DFT results

1. InMg2N4Sb [Pmn2_1], vacant Mg site: r2SCAN with HSE06 band edges (remark: further charges may be stable) E(3+/2+) - E_VBM 0.31 eV, E_CBM - E(3+/2+) 1.94 eV, E(2+/0) - E_VBM 1.23 eV, E_CBM - E(2+/0) 1.01 eV, E(0/2−) - E_VBM 1.79 eV, E_CBM - E(0/2−) 0.45 eV
2. ordered Hg0.75Cd0.25S [I-42m], Li replacing Cd: DFT-HSE06 E(1+/1−) - E_VBM 0.34 eV, E_CBM - E(1+/1−) 0.48 eV